According to DFT-r2SCAN, IrO6Y2 (space group P4_2/mnm, no. 136) has a largest atomic moment of 1.15 μB, a magnetisation of 0.00 T and a lead of parallel spins over the best other order of -54 meV per magnetic atom.
According to DFT-r2SCAN, As2Cu3Mn (space group Pmma, no. 51) has a largest atomic moment of 3.95 μB, a magnetisation of 0.00 T, a size of the spin polarisation at Fermi level of 0.00 % and a lead of parallel spins over the best other order of -67.8 meV per magnetic atom.
According to DFT-r2SCAN, Cu3S2 (space group P-42_1m, no. 113) (remark: the magnetic order is undecided) has a largest atomic moment of 0.16 μB, a magnetisation of 0.10 T and a size of the spin polarisation at Fermi level of 40 %.
At the r²SCAN+rVV10 level, CaNi (space group P63/mmc) (remark: the magnetic order is undecided) shows a largest atomic moment of 0.14 μB, a magnetisation of 0.02 T, a size of the spin polarisation at Fermi level of 29 % and a lead of parallel spins over the best other order of 2 meV per magnetic atom.
At the DFT-r2SCAN level, Co3Ni2Pt (space group C2, no. 5) shows a largest atomic moment of 2.08 μB, a magnetisation of 1.27 T, a size of the spin polarisation at Fermi level of 54 % and a lead of parallel spins over the best other order of 41 meV per magnetic atom.
According to r²SCAN+rVV10, BiNiSe (space group Pmn2_1, no. 31) has a largest atomic moment of 0.32 μB, a magnetisation of 0.07 T, a size of the spin polarisation at Fermi level of 11 % and a lead of parallel spins over the best other order of 5 meV per magnetic atom.
At the DFT-r2SCAN level, CuMn3PbPd5 (space group C2/m, no. 12) shows a largest atomic moment of 4.15 μB, a magnetisation of 0.00 T, a size of the spin polarisation at Fermi level of 0.00 % and a lead of parallel spins over the best other order of -141 meV per magnetic atom.
According to DFT-r2SCAN, Fe13Ga3 (space group Amm2, no. 38) has a largest atomic moment of 2.79 μB, a magnetisation of 2.03 T, a size of the spin polarisation at Fermi level of 43 % and a lead of parallel spins over the best other order of 108 meV per magnetic atom.
According to DFT-r2SCAN, Ti4Ru2RhPb2 (space group I4/mmm) has a largest atomic moment of 0.52 μB, a magnetisation of 0.10 T, a size of the spin polarisation at Fermi level of 17 % and a lead of parallel spins over the best other order of 4.8 meV per magnetic atom.
According to r²SCAN+rVV10, KMoPb12S14 (space group P1, no. 1) (remark: the magnetic order is undecided) has a largest atomic moment of 2.04 μB, a magnetisation of 0.05 T and a lead of parallel spins over the best other order of 0.0 meV per magnetic atom.
According to DFT-r2SCAN, Co6LiNi4 (space group P-3m1, no. 164) (remark: the magnetic order is undecided) has a largest atomic moment of 1.91 μB, a magnetisation of 1.30 T, a size of the spin polarisation at Fermi level of 61 % and a lead of parallel spins over the best other order of 1 meV per magnetic atom.
According to DFT-HSE06, SrCu7Mn4GaGe3Se16 (space group P1) has a largest atomic moment of 4.42 μB and a magnetisation of 0.00 T.
At the r²SCAN+U level, HfO3V (space group R-3, no. 148) shows a largest atomic moment of 2.22 μB, a magnetisation of 0.00 T and a lead of parallel spins over the best other order of -113 meV per magnetic atom.
At the r²SCAN+rVV10 level, Hg23Mg8RhSe32 (space group P-42m, no. 111) shows a largest atomic moment of 1.61 μB, a magnetisation of 0.00 T and a lead of parallel spins over the best other order of -6 meV per magnetic atom.
At the r²SCAN+rVV10 level, NiP2S6Zn (space group P2_1, no. 4) shows a largest atomic moment of 1.42 μB, a magnetisation of 0.00 T and a lead of parallel spins over the best other order of -2 meV per magnetic atom.
At the DFT-r2SCAN level, Al2Ga2MnRh2 (space group R-3m, no. 166) shows a largest atomic moment of 3.51 μB and a lead of parallel spins over the best other order of -14 meV per magnetic atom.
According to DFT-r2SCAN, Hg4Ti4Zn3 (space group I4/mmm, no. 139) has a largest atomic moment of 0.93 μB, a magnetisation of 0.00 T, a size of the spin polarisation at Fermi level of 0.00 % and a lead of parallel spins over the best other order of -16 meV per magnetic atom.
At the r²SCAN+U+rVV10 level, AsCuO4 (space group Cmmm, no. 65) shows a largest atomic moment of 1.04 μB, a magnetisation of 0.00 T and a lead of parallel spins over the best other order of -83.3 meV per magnetic atom.
According to r²SCAN+rVV10, AlBa4Cu4Mn (space group P2/m, no. 10) has a largest atomic moment of 4.01 μB, a magnetisation of 0.00 T, a size of the spin polarisation at Fermi level of 0.00 % and a lead of parallel spins over the best other order of -9 meV per magnetic atom.
At the DFT-r2SCAN level, Li3Ca3Nd3Mg16Zn4 (space group R3m) (remark: 4f moments left out) shows a largest atomic moment of 0.06 μB, a magnetisation of 0.01 T and a size of the spin polarisation at Fermi level of 1 %.
At the HSEsol level, Cs8ReS40Si8Ta7 (space group P1, no. 1) (remark: the magnetic order is undecided) shows a largest atomic moment of 0.97 μB and a magnetisation of 0.01 T.
At the DFT-r2SCAN level, GaO4V2 spinel (space group Fd-3m, no. 227) (remark: the magnetic order is undecided) shows a largest atomic moment of 1.78 μB, a magnetisation of 0.00 T and a size of the spin polarisation at Fermi level of 0.00 %.
According to DFT-r2SCAN, PmCrO3 (space group Pnma) (remark: 4f moments left out) has a largest atomic moment of 2.34 μB, a magnetisation of 0.00 T and a lead of parallel spins over the best other order of -51 meV per magnetic atom.
At the DFT-HSE06 level, Cl36MnNa18V5 (space group P2, no. 3) (remark: the magnetic order is undecided) shows a largest atomic moment of 3.75 μB, a magnetisation of 0.10 T and a lead of parallel spins over the best other order of 0.0 meV per magnetic atom.